Simulation summary

Q: What does LDA (VWN) give for TlInTe5 [I-4, No. 82] (remark: doubtful: it includes the strain energy of another functional's geometry)?
A: The energy of mixing ΔE_mix (reference states: In2Te5 and Tl2Te5, both in space group I4/m) is 1.331 meV/atom.